Simulation summary

With r2SCAN+rVV10, we obtain for P6/mmm YGa2(11-20) on Fm-3m MgO(100), fit 2 a shortest distance across the interface of 2.30 Å and an interface dipole barrier of 1.43 eV.
Calculations on Im-3m V(110) on Im-3 CoSb3(110) with r2SCAN+rVV10 yield a shortest distance across the interface of 2.20 Å.
With r2SCAN+rVV10, we obtain for the Nb$_4$O$_5$(100)/CaS(100) interface a shortest distance across the interface of 2.23 Å and an interface dipole barrier of 1.64 eV.
Calculations on the Ta$_2$N(10$\bar{1}$0)/AlPO$_4$(10$\bar{1}$0) interface with r2SCAN+rVV10 yield a shortest distance across the interface of 2.18 Å.
Calculations on the NaBr(100)/ZnGa$_2$O$_4$(100) interface with r2SCAN+rVV10 yield a shortest distance across the interface of 2.18 Å.
Calculations on Fm-3m Pt(100) on P42/nmc HgI2(001) with r2SCAN+rVV10 yield a shortest distance across the interface of 2.61 Å and an interface dipole barrier of 1.33 eV.
With r2SCAN+rVV10, we obtain for the MgO$_2$H$_2$(0001)/4H SiC(0001)A interface a shortest distance across the interface of 2.44 Å.
Calculations on the Pt$_2$B(0001)/Li$_3$Sb(111) interface with r2SCAN+rVV10 yield a shortest distance across the interface of 2.37 Å and an interface dipole barrier of 2.83 eV.
Calculations on the TiN(100)/ZrSe$_3$(001) interface with r2SCAN+rVV10 yield a shortest distance across the interface of 2.88 Å and an interface dipole barrier of -2.17 eV.
With r2SCAN+rVV10, we obtain for the YSi(010)/MoSe$_2$(0001) interface a shortest distance across the interface of 2.93 Å and an interface dipole barrier of -1.94 eV.
With r2SCAN+rVV10, we obtain for the TiTe$_2$(0001)/BaMg$_2$Sb$_2$(0001) interface a shortest distance across the interface of 3.01 Å and an interface dipole barrier of 0.549 eV.
With r2SCAN+rVV10, we obtain for the TaN(10$\bar{1}$1) [P$\bar{6}$2m]/MgGeN$_2$(010) interface a shortest distance across the interface of 1.97 Å and an interface dipole barrier of -0.171 eV.
With r2SCAN+rVV10, we obtain for Im-3m W(110) on C2/m Ga2O3(100) a shortest distance across the interface of 2.03 Å and an interface dipole barrier of 0.568 eV.
Calculations on P63/mmc VP(10-10) on Fm-3m SrS(100) with r2SCAN+rVV10 yield a shortest distance across the interface of 3.24 Å and an interface dipole barrier of 0.979 eV.
With r2SCAN+rVV10, we obtain for Fm-3m Al(111) on R-3c InF3(01-12), fit 2 a shortest distance across the interface of 1.81 Å and an interface dipole barrier of -0.431 eV.
Calculations on the CaAg(001)/NaCl(100) interface with r2SCAN+rVV10 yield a shortest distance across the interface of 2.96 Å and an interface dipole barrier of 1.26 eV.
Calculations on the Ag(111)/CaSnF$_6$(01$\bar{1}$2) interface with r2SCAN+rVV10 yield a shortest distance across the interface of 2.54 Å and an interface dipole barrier of -0.253 eV.
Calculations on the Ru(10$\bar{1}$1)/BAs(110) interface with r2SCAN+rVV10 yield a shortest distance across the interface of 2.09 Å and an interface dipole barrier of 0.102 eV.
Calculations on the In(110)/LaBr$_3$(10$\bar{1}$0) interface with r2SCAN+rVV10 yield a shortest distance across the interface of 3.42 Å and an interface dipole barrier of -0.100 eV.
Calculations on the NdMg$_2$(111)/AlN(0001)A interface with r2SCAN+rVV10 yield a shortest distance across the interface of 2.38 Å and an interface dipole barrier of 0.0555 eV.
Calculations on the Cr$_2$AlC(0001)/AlGaN$_2$(100) [wurtzite (11-20)] interface with r2SCAN+rVV10 yield a shortest distance across the interface of 1.97 Å and an interface dipole barrier of 0.0353 eV.
Calculations on the CrSi$_2$(10$\bar{1}$0)/SiGe(110) interface with r2SCAN+rVV10 yield a shortest distance across the interface of 2.30 Å.
With r2SCAN+rVV10, we obtain for the Y$_3$Ge$_4$(001)/Li$_2$S(111) interface a shortest distance across the interface of 2.58 Å and an interface dipole barrier of 0.966 eV.
Calculations on the HoRh(100)/hexagonal GaN(11$\bar{2}$0) interface with r2SCAN+rVV10 yield a shortest distance across the interface of 2.25 Å and an interface dipole barrier of -1.01 eV.
With r2SCAN+rVV10, we obtain for Fm-3m MgO(100) on 6H SiC(10-10) a shortest distance across the interface of 1.67 Å and an interface dipole barrier of -1.33 eV.
Calculations on the Ba$_2$Nb$_5$O$_9$(001)/LiI(100) interface with r2SCAN+rVV10 yield a shortest distance across the interface of 2.16 Å and an interface dipole barrier of -1.80 eV.
Calculations on the Ni$_3$Sn$_4$(001)/FeSi$_2$(110) interface with r2SCAN+rVV10 yield a shortest distance across the interface of 2.22 Å and an interface dipole barrier of -0.356 eV.
With r2SCAN+rVV10, we obtain for the VRh$_3$(110)/CeO$_2$(110) interface a shortest distance across the interface of 1.76 Å and an interface dipole barrier of 1.03 eV.
Calculations on the Nb$_6$C$_5$(021)/RbF(100) interface with r2SCAN+rVV10 yield a shortest distance across the interface of 2.10 Å and an interface dipole barrier of 2.60 eV.
Calculations on the CoAl(110)/CaS(100) interface, lattice match 2 with r2SCAN+rVV10 yield a shortest distance across the interface of 2.38 Å and an interface dipole barrier of 2.67 eV.
With r2SCAN+rVV10, we obtain for Pnma TiSi(210) on F-43m BeS(110) a shortest distance across the interface of 2.36 Å and an interface dipole barrier of -0.265 eV.
With r2SCAN+rVV10, we obtain for the ZrN(100)/hexagonal GaN(10$\bar{1}$0) interface a shortest distance across the interface of 2.12 Å and an interface dipole barrier of -2.62 eV.